crystal & symmetry & case & theory & remark & result & experiment \\
\hline
tetragonal AlAuHf$_2$ & I4/mmm & - & MACE-MPA-0 (machine-learned potential) & - & formation energy -0.41 eV/atom & - \\
Hf3TiS4Se4 & P-3m1 & - & PBEsol+SOC & - & density of states within about 0.4 eV of the Fermi level 0.202 states/eV per atom & - \\
Br1 I1 O1 Sc2 & C2/m & - & r2SCAN+D3(BJ) & doubtful: the gap is so narrow that the bands may be inverted & hole mass (harmonic mean over directions) 2.308 m_e & - \\
tetragonal VYS$_4$ & I4$_1$/a & - & revTPSS & - & mean electron effective mass 1.36 m_e & - \\
cubic ReMnSr$_2$O$_6$ & Fm$\bar{3}$m & pressurized to 8 GPa & r²SCAN & doubtful & net magnetic moment 0.14 μB/atom & ReMnSr2O6 (double perovskite, P21/c) at ambient pressure: saturation moment per atom = 0.28 μB (4.2 K, at 5 T) \\
monoclinic C$_{12}$H$_9$NOS$_2$ & P2$_1$/c & pressurized to 2 GPa & HISS & - & theoretical band gap 3.65 eV & - \\
Be2CuScTe4 & I-42m & - & HSE & - & density 5.023 g/cm³; mean distance to the nearest neighbour 2.528 Å; lattice constant a 5.796 Å; lattice constant c 12.54 Å; mean distance from the Sc site to its 4 nearest neighbours 2.776 Å & - \\
Cs$_{2}$K$_{2}$ZnBi$_{2}$ & R-3m, No. 166 & - & HSE & - & theoretical smallest direct gap 1.154 eV & - \\
Ta4V2MnFe & P4/mmm & - & GGA-PBEsol & - & formation energy -0.14 eV/atom & - \\
hexagonal NbS & P$\bar{6}$m2 & +0.75% isotropic strain within the (0001) plane & r²SCAN & - & lattice constant a 3.325 Å; lattice constant c 3.297 Å; density 6.572 g/cm³; mean distance to the nearest neighbour 2.531 Å; shortest distance from Nb to its first shell of neighbours 2.531 Å; longest distance from Nb to its first shell of neighbours 2.531 Å & unstrained NbS (WC type, P-6m2): a = 3.32, c = 3.23 Å (S-poor, in equilibrium with Nb, X-ray powder diffraction) \\
tetragonal UNa$_2$F$_8$ & I4/mmm & +2.4% isotropic strain within the (001) plane & r²SCAN & - & hole mass (harmonic mean over directions) 4.148 m_e; energy relative to the unstrained cell 2.000 meV/atom; mean in-plane stress, positive in tension 0.874 GPa & - \\
tetragonal Ga$_2$ZnTi & P4/mmm & - & HSE & - & elastic constant C13 61.48 GPa; elastic constant C33 228.0 GPa; elastic constant C44 66.61 GPa; Poisson's ratio (Hill average) 0.229; longitudinal speed of sound in a polycrystal 5.541 km/s; transverse speed of sound in a polycrystal 3.284 km/s & - \\